First-principles data

| Crystal | Case | Theory | Remark | Quadrupole coupling C_Q of ¹⁷O [MHz] |
|---|---|---|---|---|
| low-density a-InGaZnO₄ (ρ = 5.53 g/cm³) | O atom (bonded to 3 In and 1 Zn at 1.95 to 2.30 Å), defect-free, quenched sample 1 | LAK on r²SCAN geometries | such values missed their lab check; a learned potential made the glass | 2.95 |